Calculated properties

In₂ICl (R-3m)
functional: r2SCAN+rVV10
electron effective mass m*: 0.33 m_e

Ga₂AlN₃ (Pmn2₁)
functional: DFT-r2SCAN
electron effective mass m*: 0.24 m_e

calcium orthostannate (Pbam)
functional: DFT-r2SCAN
electron effective mass m*: 0.40 m_e

Ba2Mn2SbPF2 (P4mm)
functional: DFT-r2SCAN
electron effective mass m*: 1.46 m_e

MgMoTe2Br2 (P3m1)
functional: DFT-r2SCAN
electron effective mass m*: 0.79 m_e

BiCuOS (P4/nmm)
functional: DFT-r2SCAN
electron effective mass m*: 0.32 m_e

CuGaI₄ (Pban)
functional: DFT-r2SCAN
electron effective mass m*: 0.38 m_e

Mn2SnSeS3 (Amm2)
functional: r2SCAN+rVV10
electron effective mass m*: 0.43 m_e

SrLaAlSnO₆ (R3)
functional: DFT-r2SCAN
electron effective mass m*: 0.52 m_e

AuScO₂ (P6₃/mmc)
functional: DFT-r2SCAN
electron effective mass m*: 0.70 m_e

ZrSe2Cl2 (C2/m)
functional: r2SCAN+rVV10
electron effective mass m*: 0.53 m_e

Cu₄SI₂ (P-3m1)
functional: r2SCAN+D4
electron effective mass m*: 0.15 m_e

CsBiMo2O8 (Pccm)
functional: DFT-r2SCAN
electron effective mass m*: 1.30 m_e

Al4SiTe4 (I-4)
functional: DFT-PBE
electron effective mass m*: 0.44 m_e

K3VO4 (Pmn21)
functional: DFT-r2SCAN
electron effective mass m*: 2.31 m_e

akermanite dicalcium magnesium disilicate
functional: DFT-r2SCAN
electron effective mass m*: 0.51 m_e